Calculated properties

Ta2WRh (Fm-3m) | DFT-LDA (remark: without LO-TO splitting) | highest zone-center phonon 190 cm-1
Pd1 V5 (Cmmm, no. 65) | HSE (remark: without LO-TO splitting) | highest zone-center phonon 303 cm-1